Simulation summary

N on O's site with added F near the interface of amorphous HfO2 on amorphous In2O3, 0.6 Å into the amorphous In2O3 from interface 1
functional: HISS
remark: one site in one model; shallow levels aren't counted; the defect moves or rebonds away from this site; a more oxidized form may be more stable; its depth differs with its charge
stable charge state at the VBM of amorphous In2O3: 4 e
stable charge q with the Fermi energy at the amorphous In2O3 conduction-band edge: -1 e